MoReTe4 (space group P-6m2) / SCAN / electronic DOS in a window of about ±0.2 eV centered on the Fermi energy: 0.591 states/eV per atom